We ran rev-vdW-DF2 on the adsorbate cyclo[CH(SiI2)CHCHCHCH] on a CoSi(100) slab with Co and Si both in the terminating layer (remark: a bond is so stretched that an adsorbate may be little more than its pieces) and found that its shortest adsorbate-to-substrate I–Co bond distance is 2.64 Å, its shortest adsorbate-to-substrate I–Si bond distance is 2.85 Å, its shortest adsorbate-to-substrate Si–Co bond distance is 2.26 Å, its d_min(Si_ads-Si_surf) is 2.70 Å, its shortest adsorbate-to-substrate C–Si bond distance is 1.97 Å and its shortest adsorbate-to-substrate C–Co bond distance is 2.03 Å. When iridium replacing copper at the 60-degree (1/2)⟨110⟩ dislocation in Cu (Fm-3m) (slip vector 1/2⟨110⟩ on (111), line sense along ⟨110⟩, one defect per 7.6 Å of dislocation length) is calculated with GGA-PBEsol, the shortest interatomic distance to Ir in the bulk crystal is 2.54 Å and the net charge on the iridium atom from Löwdin population analysis, in the bulk is -0.49 e. When the gas-phase reaction FeCpEt(CO)2 → FeCp(CO)2 + Et is calculated with a collision-limit estimate on ωB97M-V//PBE0-D3(BJ) (remark: not checked against measurements; unsure, as CCSD(T) disagrees), the upper limit of log10 k∞ (k∞ in s⁻¹) at 200 °C is 2.2, the upper limit of log10 k∞ (k∞ in s⁻¹) at 300 °C is 5.4 and the upper limit of log10 k∞ (k∞ in s⁻¹) at 400 °C is 7.6. When Ga-site Sn paired with an O self-interstitial in ZnGaInO4 (P2/m) (Ga and Zn ordered in rows, charge 0, spin 1/2, about C1 symmetry, nucleus: O with 1 Ga at 1.84 Å, 2 Zn at 2.14 to 2.15 Å and 1 In at 2.38 Å, with the most spin) is calculated with HSE (remark: this charge is never the stable one), the local p-channel spin population (PAW-sphere projection) is 0.460 electrons. We ran RPBE on substitutional Cr in fcc Ni (remark: this method missed its lab check) and found that its ΔEf at a hydrostatic volume change ΔV/V0 = -1.5% is 18 meV, its ΔEf at a hydrostatic volume change ΔV/V0 = +1.5% is -19 meV, its ΔEf at -2% biaxial strain in the (111) plane is 34 meV, its ΔEf at +2% biaxial strain in the (111) plane is -37 meV, its strain-induced shift in formation energy, uniaxial stress along [100], ε = -1% is 3 meV and its strain-induced shift in formation energy, uniaxial stress along [100], ε = +1% is -4 meV. When the gas-phase reaction GeH3Cl → GeH3 + Cl is calculated with r2SCAN-D4//PBE0-D3(BJ), the enthalpy of bond dissociation at 298 K is 395.4 kJ/mol. We ran ωB97M-V without VV10//ωB97X-D3(BJ) on gaseous RuI2 (name: ruthenium diiodide) and found that its μ is 0.00 D. When an O atom (bonded to 2 In and 1 Ga; 2.84 Å from the defect) at interstitial H (charge -1; as H on metal; nearest metals In at 1.8 Å, In at 2.1 Å, Ga at 2.9 Å, In at 3.6 Å and In at 3.7 Å) in non-crystalline In–Ga–Zn oxide with [In]:[Ga]:[Zn] = 10:1:1 is calculated with r²SCAN (remark: not checked against measurements; a learned potential made the glass; usually not the lowest form at this charge; without the cell's charged background, about 0.2 eV higher per unit of positive charge; with the core hole its sign may differ), the O 1s binding energy shift in the initial-state approximation, relative to the O mean in the pristine film is -0.63 eV and the change in the atom's initial-state O 1s binding energy on introducing the defect is -0.33 eV. When the removal of one surface atom as H2O(g) on initially bare wurtzite ZnO(10-10), after adsorbing 8.9 H per nm² (1.34 nm² cell) is calculated with RPBE//r2SCAN+rVV10 (remark: not checked against measurements; an upper bound), the energy required for removal at the least strongly held site found, any ligands being taken from the surface is 0.84 eV. We ran r2SCAN+rVV10 on a free-standing (100) film of 6 cation layers cut from tetragonal (P42/nmc) ZrO2 (indexed on a 3.6 × 3.6 × 5.2 Å cell, bare) (remark: not checked against measurements; the film left that phase as it relaxed, and what it became depends on the search) and found that its avg. cation Bader charge, cation layer no. 1 from surface, avg. of both faces is 2.62 e, its avg. cation Bader charge, cation layer no. 2 from surface, avg. of both faces is 2.64 e and its avg. cation Bader charge, cation layer no. 3 from surface, avg. of both faces is 2.66 e. We ran r2SCAN+rVV10 on an adsorbed ruthenium cluster of 4 atoms on clean TaC(100) (most stable 3D or vertical isomer) and found that its shortest intracluster Ru–Ru distance is 2.42 Å, its distance to the nearest surface C atom is 1.92 Å, its qB(cluster) is -0.79 e, its net spin magnetization of the cluster by Hirshfeld partitioning is 3.8 μ_B and its cluster adhesion energy referenced to the unrelaxed gas-phase cluster in its supported shape (positive means bound) is 11.36 eV. When the etch step (*O)3Hf(OH) + HF(g) → (*O)3HfF + H2O(g) (HF replacing OH; Hf in place of the reacting Si atom) on α-cristobalite SiO2(101) with 4.9 single silanols per nm² (1.63 nm² cell) is calculated with HSE06-D3(BJ)//r2SCAN+rVV10 (remark: r2SCAN+rVV10 missed its lab check on barriers; a barrierless path may exist; a higher saddle may lie on the way; the saddle covers only a later part of the step), the Ea from the start of the path is 0.38 eV, the saddle-point energy relative to the separated-reactant asymptote is -1.11 eV and the overall activation barrier including desorption (largest uphill energy difference from any state to a later one) is 1.01 eV. We ran r2SCAN on r2SCAN+rVV10 geometries on a free-standing (101) film of 5 cation layers cut from polar orthorhombic (Pca21) HfO2 (polar axis c, bare) (remark: not checked against measurements; it may have no barrier to the lower form; only metastable) and found that its vacuum level on the side the polarization points toward minus that on the opposite side is -1.20 eV. When Zn7Mo (Fm-3m) (r2SCAN-optimized geometry) is calculated with HSE, the Sharvin conductance per unit area through the (001) plane is 0.481 ×10¹⁵ S/m², the Sharvin conductance per unit area through the (110) plane is 0.455 ×10¹⁵ S/m² and the Sharvin conductance per unit area through the (111) plane is 0.447 ×10¹⁵ S/m². When the reaction OH(surface) + 1/2 Br2(g) → Br(surface) + 1/2 O2(g) + 1/2 H2(g) on rearranged form of amorphous Al2O3 with OH, after replacing 5.4 OH per nm² by Br (1.11 nm² cell) is calculated with RPBE//r2SCAN+rVV10 (remark: not checked against measurements; a rebuilt layer, which a real surface needn't reach; one patch of a glass that a learned potential made), the coverage-averaged reaction energy, 0 → this coverage is 1.91 eV. When the oxygen–cobalt neutral-atom pair in isolation (lowest-energy state found, with respect to the isolated atoms) is calculated with scalar-relativistic PBE0 (remark: not checked against measurements), the interatomic potential energy U(r) at r = 0.9 Å is 36.58 eV, the interatomic potential energy U(r) at r = 1 Å is 19.60 eV, the interatomic potential energy U(r) at r = 1.1 Å is 9.084 eV, the interatomic potential energy U(r) at r = 1.2 Å is 2.779 eV, the interatomic potential energy U(r) at r = 1.3 Å is -0.767 eV and the interatomic potential energy U(r) at r = 1.4 Å is -2.568 eV. We ran HSE06-D3(BJ)//r2SCAN+rVV10 with a CCSD(T) cluster correction on the reaction Si-H* + SnCl4 → Si-Cl* + SnHCl3 on Si(110) covered by a monolayer of hydrogen (one atom bound to each uppermost Si) (in-plane cell area 1.25 nm²) (remark: r2SCAN+rVV10 missed its lab check on barriers) and found that its ΔE‡ relative to the separated reactants is 1.19 eV. We ran DD-RSH-CAM on Sr-site La in cubic TiSrO3 and found that its minimum La–O interatomic distance in charge state +1 is 2.69 Å, its off-center displacement of La (charge state +1) is 0.02 Å, its minimum La–O interatomic distance in charge state 0 is 2.57 Å and its off-center displacement of La (charge state 0) is 0.00 Å. We ran r²SCAN on O vacancy with 2 added H atoms near the amorphous HfO2/amorphous InGa3Zn2O8 interface (distance from interface 2 into the amorphous HfO2: 0.1 Å) (remark: one site in one model; the defect moves or rebonds away from this site; a lower structure may be missing; includes a wider rearrangement of the stack; not checked against measurements) and found that its energy required to remove 2 H as free atoms, with the charge staying at +2 is 4.25 eV. We ran B2GP-PLYP-D3(BJ)//ωB97X-D3(BJ) on the gas-phase ion-pair formation e⁻ + Si(NMe2)3(OEt) → Si(NMe2)3⁺ + OEt⁻ + e⁻ (remark: not checked against measurements) and found that its 0 K thermochemical limit for the reaction is 8.37 eV. When O-vacancy defect near the interface of an amorphous Hf0.5Zr0.5O2 film on amorphous SiO2 (mixed Hf/Zr coordination (2 Hf, 1 Zr), 2.7 Å inside a-Hf0.5Zr0.5O2 from interface 1, EF at the top of the a-Hf0.5Zr0.5O2 valence band, μ set by molecular O2) is calculated with HSE (remark: one site in one model; includes a wider rearrangement of the stack; not converged with the cell's size; a lower structure may be missing; not checked against measurements), the E_form(q = +2) is -2.67 eV. When N-vacancy defect near the interface between Si2N2O and Si(001) (1.4 Å into the amorphous Si2N2O from interface 1, total charge +1, reaction: among the atoms of the N vacancy + H2, a step that breaks N-Si, Si-Si and H-H and forms Si-H and Si-H) is calculated with HSE (remark: one path at one site in one model; a more direct path may be much lower; not checked against measurements), the energy barrier from the initial state to the transition state is 1.04 eV and the reverse reaction barrier is 1.18 eV. When adsorbed CH2C(N)NH2 on Ni/Si-terminated NiSi(111) is calculated with rev-vdW-DF2, the d_max(N-H) within the adsorbate is 1.02 Å. We ran rev-vdW-DF2//r2SCAN+rVV10 on the reaction Al(NMe3)* + 3 F* → AlF3(NMe3)(g) at the added Al atom (originally bonded to 5 F) on α-AlF3(01-12) decorated with a single added AlF3 unit (1.92 nm² slab cell) (remark: not checked against measurements; a state may be metastable) and found that its ΔE_des of the etch product is 2.19 eV. We ran r2SCAN + transition-state theory with r2SCAN vibrations on the Cu atom adsorbed on Al-terminated CuAl(11-1) (C2/m phase) (lowest-energy p(1×1) displacement pattern found for the top atoms, Miller indices for β = 125°) (remark: this method missed its lab check on pure metals' adatoms; another, rearranged cut of this plane is lower; this form of the face wouldn't be stable in equilibrium) and found that its lg D_defect (D in cm²/s, 300 °C, along [1-10]) is -10.7, its common logarithm of the surface mass-transport product δD (cm³/s) for diffusion along [1-10] in stoichiometric material at 100 °C is -29.0, its common logarithm of the surface mass-transport product δD (cm³/s) for diffusion along [1-10] in stoichiometric material at 300 °C is -22.4 and its common logarithm of the surface mass-transport product δD (cm³/s) for diffusion along [1-10] in stoichiometric material at 400 °C is -20.5. When the reaction of aqueous NH2O⁻ with Si(OSiH3)3-H (a cluster model of the native oxide on silicon) that breaks the Si-H bond (3 additional explicit water molecules, 1 M etchant, associative mechanism) is calculated with ωB97M-V/C-PCM//B3LYP-D4 (remark: this method missed its lab check; in ωB97M-V/SMD it lies below a neighboring minimum, so is no barrier from that side), the first transition-state free energy referenced to the reactants at infinite separation (silicon–oxygen bond formation, 25 °C) is 34.6 kJ/mol. When butanal adsorbed on amorphous Si3N4 with 4.3 NH2 and 4.3 NH per nm² (intact molecule, surface coverage 0.86 nm^-2) is calculated with ωB97M-V//r2SCAN+rVV10 (remark: not checked against measurements; one small patch, and a learned potential made the glass; the surface is metastable, as it has a lower form; at best metastable, as a reacted form is lower in r2SCAN+rVV10), the ΔE_ads (negative means binding) is -0.81 eV. When gaseous Rh(NH3)⁺ (triplet, cation of: amminerhodium) is calculated with ωB97X-D3(BJ), the zero-point energy EZP is 1.057 eV, the lowest harmonic vibrational frequency is 385 cm^-1 and the maximum harmonic vibrational wavenumber is 3574 cm^-1. When gaseous ZrCl3(OtBu) (name: (tert-butoxo)trichlorozirconium) is calculated with ωB97M-V//ωB97X-D3(BJ) (remark: not checked against measurements), the vertical IP is 10.88 eV, the IE_ad is 9.93 eV, the electron affinity (vertical) is 0.23 eV, the electron affinity (adiabatic) is 1.02 eV and the VDE (anion) is 1.91 eV. When an In atom (bonded to 5 O at 2.07 to 2.20 Å) in non-crystalline In–Ga–Zn oxide with [In]:[Ga]:[Zn] = 4:2:3 (pristine structure from quench run 6) is calculated with r2SCAN with semicore states (remark: such values missed their lab check, which had only other elements; a learned potential made the glass), the ¹¹⁵In quadrupole coupling C_Q (eQV_zz/h) is 273 MHz. When a shorted capacitor of polar (Pca21) Hf0.5Zr0.5O2 (111) between Ru(0001) electrodes (6 cation planes thick, ordered alloy, hcp Ru strained to fit the film, abrupt single-domain model, polarization counted from cubic fluorite, with W in place of all the outermost cations and 1 O added for each outermost cation at its top interface, polarized away from the top interface) is calculated with HSE06 band edges on the r2SCAN+rVV10 line-up (remark: this method missed its lab check; the film became distorted at an interface), the φBn at the interface where P points from the electrode into the film is 2.18 eV, the electron injection barrier at the electrode to which the polarization points is 2.42 eV, the Schottky barrier for holes ΦBp (P away from the contact) is 3.50 eV and the p-type SBH (polarization into the interface) is 3.27 eV. When W migration by the vacancy mechanism in Nb (Im-3m) (on Nb's site, paired with a vacancy of Nb) is calculated with RPBE on r2SCAN geometries (remark: the same calculation in r2SCAN missed its lab check on differences between solutes), the intrinsic diffusion activation energy (equilibrium vacancies) is 3.88 eV and the activation energy for diffusion with a frozen-in vacancy concentration is 1.27 eV.